First-principles data

When orthorhombic CePaTe4 (Imm2, #44) is calculated with r2SCAN+rVV10, the states at the Fermi level is 0.24 per eV per atom.

We ran r2SCAN on Heusler Ru2MnGe and found that its net moment is 0.00 μB/atom.

We ran r2SCAN on hexagonal Hf3Ti3NiSb2 (P-62m, #189) and found that its electrons per atom (filled shells, Sb 5s) is 1.5, its band centre from the Fermi level (filled shells, Sb 5s) is -10.56 eV, its electrons per atom (filled shells, Sb 5p) is 3.7 and its band centre from the Fermi level (filled shells, Sb 5p) is -3.96 eV.

We ran r2SCAN+rVV10 on orthorhombic Rb2As3 (Fmmm, #69) and found that its electrons per atom (filled shells, Rb 4p) is 6.0, its band centre from the valence band top (filled shells, Rb 4p) is -12.07 eV, its electrons per atom (filled shells, As 4s) is 1.7, its band centre from the valence band top (filled shells, As 4s) is -10.84 eV, its electrons per atom (filled shells, As 4p) is 3.7 and its band centre from the valence band top (filled shells, As 4p) is -2.91 eV.

When rhombohedral Li2TeI6 (R-3, #148) is calculated with HSE06, the theoretical least direct gap is 2.59 eV, the theoretical band gap with spin-orbit coupling is 2.06 eV and the theoretical least direct gap with spin-orbit coupling is 2.15 eV.

When MnFeAs4 (P2/m) is calculated with r2SCAN, the elastic constant (C11) is 234 GPa, the elastic constant (C12) is 79.7 GPa, the elastic constant (C13) is 56.2 GPa, the elastic constant (C22) is 129 GPa, the elastic constant (C23) is 33.1 GPa and the elastic constant (C33) is 258 GPa.

We ran r2SCAN on monoclinic RbHTeOF4 (C2/c, #15) and found that its shear modulus is 8.9 GPa, its Young's modulus is 23.1 GPa, its Poisson ratio is 0.29, its density is 3.86 g/cm³, its hydrostatic bulk modulus is 18.7 GPa and its universal anisotropy index is 1.4.

We ran r2SCAN+rVV10 on monoclinic Zn2NpI8 (C2/m, #12) and found that its band centre from the valence band top (filled shells, I 5p) is -1.75 eV.

We ran r2SCAN on orthorhombic Rb5(HF2)F4·2H2O (Pccn, #56) and found that its electron density of states mass is 0.52 m_e, its effective density of conduction states at 300 K is 9.3e+18 per cm³, its distance to the next conduction band is 0.70 eV, its hole mass is 44 m_e, its hole density of states mass is 17 m_e and its effective density of valence states at 300 K is 1.7e+21 per cm³.

When monoclinic Nb2RhPt6 (C2/m, #12) is calculated with r2SCAN, the electrons per atom (filled shells, Nb 4d) is 4.1, the band centre from the Fermi level (filled shells, Nb 4d) is -3.57 eV, the electrons per atom (filled shells, Rh 4d) is 8.3, the band centre from the Fermi level (filled shells, Rh 4d) is -3.05 eV, the electrons per atom (filled shells, Pt 5d) is 8.9 and the band centre from the Fermi level (filled shells, Pt 5d) is -3.78 eV.

When hexagonal HoIrIn (P-62m, #189) is calculated with r2SCAN, the plasma frequency is 3.25 eV, the rms Fermi velocity is 3.91 ×10⁵ m/s, the resistivity times mean free path is 19.7 ×10⁻¹⁶ Ω m², the lowest plasma frequency is 2.64 eV, the highest plasma frequency is 4.22 eV and the resistivity times mean free path along best axis is 11.6 ×10⁻¹⁶ Ω m².

We ran r2SCAN+U on KTlNiF6 (P-31c) and found that its energy above hull is 38 meV/atom, its density is 4.57 g/cm³ and its formation energy with spin-orbit coupling is -2.343 eV/atom.

When Ba4BiAs2 (I-42d) is calculated with r2SCAN+rVV10, the elastic constant (C11) is 56.8 GPa, the elastic constant (C12) is 16.3 GPa, the elastic constant (C13) is 17.2 GPa, the elastic constant (C33) is 68.9 GPa, the elastic constant (C44) is 12.1 GPa and the elastic constant (C66) is 6.1 GPa.

When orthorhombic W5Ir6Pt (Immm, #71) is calculated with r2SCAN, the energy of formation is -0.26 eV/atom.

We ran r2SCAN on orthorhombic Zn3MoN4 (Pmn2_1, #31) and found that its field gradient Vzz (Mo) is 1.13 ×10²¹ V/m², its field gradient's asymmetry (Mo) is 0.23, its quadrupole coupling size (Mo) is 0.599 MHz and its highest NQR line (Mo) is 0.178 MHz.

We ran r2SCAN on tetragonal Sc2NbRh5B2 (P4/mbm, #127) and found that its field gradient Vzz (Sc) is -0.81 ×10²¹ V/m², its field gradient's asymmetry (Sc) is 0.60, its quadrupole coupling size (Sc) is 4.29 MHz, its highest NQR line (Sc) is 0.884 MHz, its field gradient Vzz (Nb) is -0.07 ×10²¹ V/m² and its field gradient's asymmetry (Nb) is 0.00.

When LaMn2C3 (Cmcm) is calculated with r2SCAN, the electrons per atom (filled shells, La 5d) is 1.8, the band centre from the Fermi level (filled shells, La 5d) is -3.35 eV, the electrons per atom (filled shells, La 4f) is 0.2, the band centre from the Fermi level (filled shells, La 4f) is -2.24 eV, the electrons per atom (filled shells, Mn 3d) is 5.7 and the band centre from the Fermi level (filled shells, Mn 3d) is -2.80 eV.

When Ni3S2 (R32) is calculated with r2SCAN, the interband ε2 (3 eV) is 7.3 and the interband ε2 (5 eV) is 4.1.

We ran r2SCAN on orthorhombic V6RuRh (Cmmm, #65) and found that its permittivity at 633 nm (ε1) is -11 and its permittivity at 633 nm (ε2) is 32.

When orthorhombic SrPdO2 (Cmme, #67) is calculated with r2SCAN, the volume is 14.2 Å³/atom.

We ran r2SCAN on orthorhombic Co4Ni (Immm, #71) and found that its shear modulus is 93.9 GPa, its Young's modulus is 245 GPa, its Poisson ratio is 0.31, its density is 9.12 g/cm³, its hydrostatic bulk modulus is 211 GPa and its universal anisotropy index is 2.2.

When ThSi2-type BaGe2 (I41/amd) is calculated with r2SCAN, the resistivity times mean free path along worst axis is 44.5 ×10⁻¹⁶ Ω m².

We ran r2SCAN on monoclinic Ti4TaIr (C2/m, #12) and found that its net moment is 0.00 μB/atom.

We ran r2SCAN+rVV10 on triclinic C18H21O6P (P1, #1) and found that its electron density of states mass is 11 m_e, its effective density of conduction states at 300 K is 9.5e+20 per cm³, its distance to the next conduction band is 0.07 eV, its hole mass is 41 m_e, its hole density of states mass is 20 m_e and its effective density of valence states at 300 K is 2.2e+21 per cm³.

We ran r2SCAN on cubic magnesium cobalt sulfide (MgCo2S4) (Fd-3m, #227) and found that its nearest neighbours (Co–S) is 2.28 Å and its nearest neighbours (Mg–S) is 2.41 Å.

We ran r2SCAN on rhombohedral Fe3InSnS2 (R-3m, #166) and found that its field gradient Vzz (Sn) is 42.4 ×10²¹ V/m², its field gradient's asymmetry (Sn) is 0.00, its field gradient Vzz (S) is 0.06 ×10²¹ V/m², its field gradient's asymmetry (S) is 0.00, its quadrupole coupling size (S) is 0.105 MHz and its highest NQR line (S) is 0.052 MHz.

We ran r2SCAN+rVV10 on rhombohedral Cs2K2HgBi2 (R-3m, #166) and found that its quadrupole coupling size (K) is 1.21 MHz, its highest NQR line (K) is 0.606 MHz, its field gradient Vzz (Bi) is 60.5 ×10²¹ V/m², its field gradient's asymmetry (Bi) is 0.00, its quadrupole coupling size (Bi) is 618 MHz and its highest NQR line (Bi) is 103 MHz.

When tetragonal Ca4BiTe2I (I4/mmm, #139) is calculated with r2SCAN+rVV10, the electron mass (in the ab plane) is 0.31 m_e and the electron mass (along c) is 0.50 m_e.

When La2Y2CSb2 (I4/mmm) is calculated with r2SCAN+rVV10, the electrons per atom (filled shells, La 5d) is 2.1, the electrons per atom (filled shells, La 4f) is 0.2, the band centre from the Fermi level (filled shells, La 4f) is -1.93 eV, the electrons per atom (filled shells, Y 4d) is 2.0, the electrons per atom (filled shells, C 2p) is 3.2 and the band centre from the Fermi level (filled shells, C 2p) is -2.35 eV.

We ran r2SCAN on monoclinic Fe2Ni2Cu (C2/m, #12) and found that its bulk modulus is 186 GPa.

We ran r2SCAN+U on tetragonal FeTaNbO6 (P4_2nm, #102) and found that its electron mass (in the ab plane) is 2.8 m_e and its electron mass (along c) is 1.1 m_e.

We ran r2SCAN on hexagonal ordered Cr2Sn0.5Ge0.5N (P-6m2, #187) and found that its electrons per atom (filled shells, Cr 3d) is 4.8, its band centre from the Fermi level (filled shells, Cr 3d) is -2.81 eV, its electrons per atom (filled shells, Sn 5s) is 1.4, its band centre from the Fermi level (filled shells, Sn 5s) is -8.33 eV, its electrons per atom (filled shells, Sn 5p) is 2.8 and its band centre from the Fermi level (filled shells, Sn 5p) is -4.33 eV.